First-principles data

The reaction BCl3 → BCl2* + Cl* (dissociative adsorption) on fully dehydroxylated α-quartz SiO2(0001) surface terminated by siloxane bridges (1.44 nm² cell) was studied in r²SCAN+rVV10 (remark: may be largely strain), where its zero-point correction to the reaction energy (from the separated reactants to the product) equals 0.03 eV. The reaction Si-Si + H2 → Si-H + H-Si of one molecule with one Si-Si bond in a-SiC:H with 42 at.% H (modeled as Si40C44H60) (at one 2.41 Å bond picked as typical, with the attacked Si bonded to 3 C and 1 Si, and the leaving Si to 3 C and 1 Si at angles of 100°, 104° and 118° to the bond) was studied in r²SCAN+rVV10 (remark: the glass is a bond-switching model), where its zero-point correction to the reaction energy (from the free gas and the empty glass) equals 0.23 eV. The etch step H(g) → H (on its neighbour Si), with none of the surface's bonds parted (the first reaction of H• near the Si-Si back bond of (*Si)2SiH2; once the site has reacted with 1 H2) on dimer-reconstructed Si(100)-(2×1) surface with each dimer atom capped by one H (1.18 nm² cell) was studied in r²SCAN+rVV10, where its zero-point correction to the reaction energy (from the separated reactants to the product) equals 0.15 eV. Within r²SCAN+rVV10, the etch step HF(g) → F (on 2 Hf) + H (on 1 O) (HF splitting its H-F bond, starting over Hf and O) on bare monoclinic HfO2(001) (1.06 nm² cell) (remark: the surface is metastable, as it has a lower form) is found to have a zero-point correction to the reaction energy (from the separated reactants to the product) of 0.10 eV. Within r²SCAN+rVV10, the etch step *RuO2F + *F → RuO2F2(g) (the Ru is an adatom, and takes F from the terrace) on Ru(0001) with 4.0×10¹⁴ cm⁻² F adsorbed on the terrace (1.01 nm² cell) is found to have a zero-point correction to the reaction energy (to the separated products) of 0.00 eV. Within r²SCAN+rVV10, the etch step F(g) → F (on its neighbour Ge), with none of the surface's bonds parted (the first reaction of F• near the Ge-Ge back bond of (*Ge)GeF3; once the site has reacted with 2 F2) on 2×1-reconstructed Si0.5Ge0.5(100) surface, one F per dimer atom (1.22 nm² cell) (remark: its electronic state is in doubt; one random arrangement of the alloy; the product is barely a minimum) is found to have a zero-point correction to the reaction energy (from the separated reactants to the product) of 0.03 eV. The reaction SiH2Cl* + H* → SiH2* + HCl(g) (elimination from an adsorbed fragment; the group's Cl leaves with the other site's H, and its Si atom bonds to that site) at an atom of a step's edge and a top atom bonded to it (C-SiH2Cl and Si-H) on otherwise H-terminated 4H-SiC(0001) with bilayer steps (2.62 nm² cell) was studied in r²SCAN+rVV10 (remark: the initial surface has a lower form), where its zero-point correction to the reaction energy (to the separated products) equals -0.11 eV. The etch step *ReF + *F → ReF2(g) (the Re is an adatom, and takes F from the terrace) on Re(0001) with 1.0×10¹⁴ cm⁻² F adsorbed on the terrace (1.05 nm² cell) was studied in r²SCAN+rVV10 (remark: the open-shell product is less sure), where its zero-point correction to the reaction energy (to the separated products) equals -0.03 eV.